RPBE + harmonic transition-state theory on rescaled rev-vdW-DF2 geometries and vibrations gives F out-diffusion at the W(100) surface (θ_F = 1.2 nm⁻², IS: lowest subsurface minimum at depth ≤ 2.15 Å, FS: lowest on-surface minimum) (remark: not checked against measurements) a log₁₀ rate constant (s⁻¹) at 200 °C of 8.2, a log₁₀ rate constant (s⁻¹) at 300 °C of 8.8 and a log₁₀ rate constant (s⁻¹) at 400 °C of 9.3.
BEEF-vdW + harmonic transition-state theory on rescaled rev-vdW-DF2 geometries and vibrations predicts that inward nitrogen diffusion at NbSi₂(101̄2) (Si-terminated) (N coverage 4.9 nm⁻² (5 per cell), least strongly bound atom, lowest-energy adsorption site → lowest-energy subsurface site (depth ≤ 2.15 Å), others stay on the surface) (remark: not checked against measurements) has a log₁₀ rate constant (s⁻¹) at 200 °C of 1.8, a log₁₀ rate constant (s⁻¹) at 300 °C of 3.8 and a log₁₀ rate constant (s⁻¹) at 400 °C of 5.2.
transition-state theory on r²SCAN+rVV10 predicts that the reaction Si-O + H2 → Si-H + H-O of one molecule with one Si-O bond in amorphous SiO2 of ordinary density, built by bond switching (at one 1.64 Å bond picked for a low product, with the attacked Si bonded to 4 O, and the leaving O to 2 Si at an angle of 143° to the bond) (remark: not checked against measurements; the glass is a bond-switching model; may be several orders of magnitude too high; no tunnelling or back reaction) has a log10 of the rate constant in s⁻¹ from the pre-reaction complex at 25 °C of -28.2 and a log10 per-bond rate (s⁻¹, equilibrated with 1 bar of gas, 25 °C) of -29.6.
BEEF-vdW + harmonic transition-state theory on rescaled rev-vdW-DF2 geometries and vibrations gives outward diffusion of N at the Al-terminated γ-TiAl(110) surface (indices of the four-atom cell, the most weakly bound atom of an adsorbed layer of 4.4 N atoms/nm² (3 per cell), with the others left on the surface, from its most stable site up to 2.15 Å deep to that on the surface) (remark: not checked against measurements; the shallow and deep sites lie at nearly one depth) a log₁₀ rate constant (s⁻¹) at 200 °C of -4.7, a log₁₀ rate constant (s⁻¹) at 300 °C of -1.6 and a log₁₀ rate constant (s⁻¹) at 400 °C of 0.6.
RPBE + harmonic transition-state theory on rescaled rev-vdW-DF2 geometries and vibrations gives oxygen ingress at the (101̄1) face of ruthenium (adsorbed oxygen at 10.6 atoms per nm² (7 per cell), only the most loosely bound atom below the surface, moving from its most favorable site at most 2.15 Å deep to the most favorable one between 2.15 and 4.3 Å deep) (remark: not checked against measurements; a host atom moved far off its site) a log₁₀ rate constant (s⁻¹) at 200 °C of -8.1, a log₁₀ rate constant (s⁻¹) at 300 °C of -4.4 and a log₁₀ rate constant (s⁻¹) at 400 °C of -1.9.
RPBE + harmonic transition-state theory on rescaled rev-vdW-DF2 geometries and vibrations gives inward carbon diffusion at ZrSi₂(021) (Si-terminated) (in the c < a < b setting, C at 1.6 atoms/nm², going from its most stable surface site to its most stable site up to 2.58 Å beneath the surface) (remark: not checked against measurements) a log₁₀ rate constant (s⁻¹) at 200 °C of -4.4, a log₁₀ rate constant (s⁻¹) at 300 °C of -1.4 and a log₁₀ rate constant (s⁻¹) at 400 °C of 0.8.
RPBE + harmonic transition-state theory on rescaled rev-vdW-DF2 geometries and vibrations gives inward carbon diffusion at Al₃Ti(110) (Al-terminated) (1.4 C nm⁻², initial state: lowest-energy site ≤ 2.15 Å deep, final state: lowest-energy site 2.15–5 Å deep) (remark: not checked against measurements; a whole plane shifted sideways, so it may depend on the slab's size) a log₁₀ rate constant (s⁻¹) at 200 °C of -8.8, a log₁₀ rate constant (s⁻¹) at 300 °C of -4.9 and a log₁₀ rate constant (s⁻¹) at 400 °C of -2.2.
transition-state theory on r²SCAN+rVV10 predicts that the reaction Ca-O + H2 → Ca-H + H-O of one molecule with one Ca-O bond in vitreous CaMgSi₂O₆ (at one 2.45 Å bond picked for a low product, with the attacked Ca bonded to 5 O, and the leaving O to 1 Si, 1 Mg and 1 Ca at angles of 98° and 137° to the bond) (remark: not checked against measurements; a learned potential made the glass; other bonds change too; the search is unsure in glasses with a metal; includes the molecule's move from another atom, where it may react more easily; no tunnelling or back reaction) has a log10 of the rate constant in s⁻¹ from the pre-reaction complex at 400 °C of 4.9 and a log10 of the rate constant in s⁻¹ from the pre-reaction complex at 900 °C of 7.9.